According to PET-MAD-S 1.6 (machine-learned potential), a bromine dopant on a sulfur site (Br_S) in AgCuS [Cmcm, No. 63] (1 in 8) has a substitutional energy of 0.8 eV. At the PBEsol level, Sr substituting for Ba in BaIrCu [C2/m] (1 in 12) shows a DOS near EF (about ±0.4 eV) of 0.514 states/eV per atom. At the HISS level, RbNiBr3 [P63/mmc] (remark: not the ground state) shows a maximum site-projected spin moment of 1.687 μ_B. According to LDA, post-perovskite CaIrO3 has a DOS near EF (about ±0.4 eV) of 0.535 states/eV per atom, a spin polarization near EF of -5.92 % and a maximum site-projected spin moment of 0.195 μ_B. According to GW (G₀W₀@PBE), Tl3AsSe3 [R3m, No. 160] has a theoretical VBM–CBM gap of 1.2 eV. Measurements on it find a band gap of 1.3 eV. According to optPBE-vdW, AgSn2TeSe3 [R-3m, No. 166] has a DOS near EF (about ±0.4 eV) of 0.426 states/eV per atom. According to r2SCAN, neutral antisite aluminum on the palladium sublattice (Al_Pd) in Ba2Pd6AlB [C2/m, No. 12] (30-atom cell) has a DOS near EF (about ±0.4 eV) of 0.400 states/eV per atom. At the rVV10 level, a neutral vacant selenium site (Va_Se) (site 2 of 2) in AsSeS [P1, No. 1] (36-atom cell, from the pure elements) shows a formation energy E_f of 0.2 eV. According to LDA, MgPb3S4(10-10) surface [R-3m, No. 166] (3.5 Å film) has an E_vac − E_VBM of 4.4 eV. At the G0W0+BSE level, Li10CuAgO8 [C2/m, No. 12] shows a binding energy Eb of the lowest-energy direct exciton of 2.400 eV. According to HISS, LaAuSi [Cmcm, No. 63] has a DOS near EF (about ±0.4 eV) of 0.343 states/eV per atom. According to SevenNet-l3i5 (machine-learned potential), a neutral vacant aluminum site (Va_Al) (next to 4 As) in Al5As3Se3 [Pm, No. 6] (33-atom cell, from the pure elements) has a formation energy E_f of 2.3 eV. At the r2SCAN level, Nb substituting for Hf in BaHfS3 [Cmmm] (1 in 6) shows a theoretical largest spacing between adjacent energy levels near the Fermi level of 0.419 eV and a theoretical electronic gap between occupied and empty levels of 0.102 eV. According to PBEsol, a platinum dopant on a rhodium site (Pt_Rh) in a sheet of RhAlCl6 (1 in 4) has a substitutional energy of 1.4 eV. At the PBEsol level, Ga substituting for Zn (4-fold site) in SrAu2Zn2 [Cmme] (1 in 12) shows a substitutional energy of -0.3 eV. At the r2SCAN level, Zr2Si(100) surface [I4/mmm, No. 139] (9.7 Å film) shows a workfunction of 3.6 eV. According to r2SCAN+SOC, neutral antisite indium on the bismuth sublattice (In_Bi) in In9SnBi2 [P4/mmm, No. 123] (24-atom cell) (remark: doubtful: the cells may differ in a second way, such as a distortion that only some of them made, so their differences needn't come from the stated change) has a DOS near EF (about ±0.4 eV) of 0.440 states/eV per atom. According to PBE0, an indium dopant on a titanium site (In_Ti) in Ti2SnO6 [P-31m, No. 162] (1 in 6) (remark: doubtful: the moment doesn't fit the electron count, so bands are partly filled on this k-mesh) has a theoretical largest spacing between adjacent energy levels near the Fermi level of 3.512 eV, a theoretical electronic gap between occupied and empty levels of 0.000 eV, a total magnetization of the cell of 0.750 μ_B and a maximum site-projected spin moment of 0.082 μ_B. According to HSEsol, Y3Ir2NiAl3(10-10) surface [P-62m, No. 189] (6.0 Å film) (remark: doubtful: it includes the strain energy of another functional's geometry) has a surface energy per unit area of 1.7 J m-2. At the DSH level, an arsenic dopant on a nitrogen site (As_N) in MoN2 [P-6m2, No. 187] (1 in 36) shows a theoretical largest spacing between adjacent energy levels near the Fermi level of 1.134 eV and a theoretical electronic gap between occupied and empty levels of 1.134 eV. According to PBEsol, Fe2CoNi4 [I4/mmm] has a lowest zone-center optical phonon frequency (negative if imaginary) of 99.62 1/cm. At the r2SCAN level, Mg8In6AlCd [I4/mmm, No. 139] shows a DOS near EF (about ±0.4 eV) of 0.352 states/eV per atom and a mixing energy relative to Mg4In3Cd and Mg4In3Al in the P4/mmm structure of 3.955 meV atom⁻¹. According to PBEsol, a neutral native calcium interstitial (Ca_i) in CaFe2Ni3 [P6/mmm, No. 191] (36-atom cell) has a DOS near EF (about ±0.4 eV) of 0.820 states/eV per atom, a spin polarization near EF of -55.61 %, a total magnetization of the cell of 40.46 μ_B and a maximum site-projected spin moment of 2.687 μ_B. At the HISS level, a two-dimensional (2D) nanosheet of P shows an electron affinity χ of 3.8 eV.